[PET-OMat-S (machine-learned potential)] Al3Sb2As in P3m1, Ge substituting for Al (next to 1 As and 3 Sb), 1 in 12: substitutional energy = 0.86 eV
[DFT-PBE] LiCl in P63mc, (11-20) surface, 9.8 Å film: average nearest-neighbor distance = 2.335 Å, z_max − z_min of the slab's atomic positions = 7.968 Å, separation of the closest pair of atoms = 2.290 Å
[PBE0] InGaMgO4 in R3m, (11-20) surface, 6.7 Å film: electron affinity = 3.34 eV
[DFT-PBEsol] Ag₃In in Cmmm, zinc on the silver site (ZnAg) (site 2 of 2), under +0.5% of biaxial strain in the (110) plane, 1 in 24: substitutional energy = 0.19 eV
[DFT-PBE] Hf₃WO₈ in Cmmm, (100)-oriented surface, 10.2 Å film: vacuum work function = 4.38 eV
[DFT-PBEsol] SnBiSbS4, Br substituting for S (next to 3 Sb and 3 Sn) in a sheet, 1 in 16: vacuum work function = 4.86 eV
[GW (G0W0@PBE)] potassium tetrafluoroaluminate in P4/mbm: calculated band-gap energy = 11.47 eV
[DFT-PBE] Pb₂SnSe₂Te in C2/m, gallium on the tin site (GaSn), 1 in 5: substitutional energy = 0.35 eV
[DFT-PBEsol] VF2 in P42/mnm, neutral F vacancy, under +0.5% of biaxial strain in the (001) plane, 24-atom cell: net spin magnetic moment per cell = 24.93 μ_B, highest spin moment of any atom = 2.797 μ_B
[DFT (LDA)] PbSi4CGe4 in Imm2, Sb substituting for Ge (site 1 of 4), 25% Sb (remark: doubtful): electronic DOS in a window of about ±0.4 eV centered on the Fermi energy = 0.214 states/eV per atom
[SevenNet-l3i5+D3(BJ) (machine-learned potential)] ordered MoS₀.₅Se₁.₅ in P3m1, neutral vacancy on the molybdenum sublattice (VMo) (next to 3 S and 3 Se), 24-atom cell, from the pure elements: ΔEf = 4.18 eV
[SevenNet-l3i5 (machine-learned potential)] L11 NiCu in R-3m: cell volume per atom = 11.2 Å³ per atom
[PW91] ordered Sc₀.₅In₀.₅N in P3m1, neutral vacancy on the indium sublattice (VIn), under -2% of biaxial strain in the (0001) plane, 36-atom cell: net spin magnetic moment per cell = 3 μ_B, highest spin moment of any atom = 0.614 μ_B
[PET-OMat-S (machine-learned potential)] CuPt-ordered In₀.₅Ga₀.₅Sb, magnesium on the gallium site (MgGa), 1 in 7: substitutional energy = -0.12 eV
[DFT-PBEsol] B20 MnSi in P213, (001) surface, 9.0 Å film (remark: doubtful: it includes the strain energy of another functional's geometry): surface energy γ = 2.43 J m-2
[DFT-PBEsol] TaNbMoP₃ in R3, sulfur on the phosphorus site (SP), 1 in 12: a-axis lattice constant = 5.649 Å, cell length c = 9.783 Å, mean dopant-site bond length (CN = 6) = 2.486 Å, volume change per atom = -0.149 %
[PET-MAD-S 1.6 (machine-learned potential)] Cd₂Hg₆SeSTe₆ in R3m: cell volume per atom = 33.4 Å³ per atom
[revPBE] cubic zirconium carbide: electronic DOS in a window of about ±0.4 eV centered on the Fermi energy = 0.156 states/eV per atom
[DFT-PBE] gold, nickel at a substitutional site (NiAu), 1 in 27: electronic DOS in a window of about ±0.4 eV centered on the Fermi energy = 0.339 states/eV per atom
[DFT (r2SCAN)] CsYHgS₃ in Cmcm: crystal density = 4.951 g/cm³, average nearest-neighbor distance = 2.732 Å, a-axis lattice constant = 4.141 Å, b = 15.66 Å, cell length c = 10.73 Å, avg. distance from S to its 3 NNs = 2.693 Å
[MS2] Nb in Im-3m, (001) surface, 9.8 Å film (remark: doubtful: it includes the strain energy of another functional's geometry): surface energy γ = 2.66 J m-2; vs experimental value: Nb (Im-3m): mean surface energy 2.1 J/m² (high temperature, printed temperature unit doubtful)
[PET-OMat-S (machine-learned potential)] iron in Fm3̄m, (110)-oriented surface, 10.8 Å film: surface energy γ = 2.64 J m-2; vs experimental value: Fe (bcc, Im-3m): mean surface energy 2.1 J/m²
[DFT-PBEsol] ordered Sc₀.₅Al₀.₅N in Pna2₁, (010)-oriented surface, 6.8 Å film: electron affinity = 2.11 eV
[DFT (r2SCAN)] GeSi₅ in Imm2, neutral vacancy on the silicon sublattice (VSi) (next to 2 Ge and 2 Si), 30-atom cell, Si-rich (remark: doubtful: it includes the strain energy of another functional's geometry): ΔEf = 3.72 eV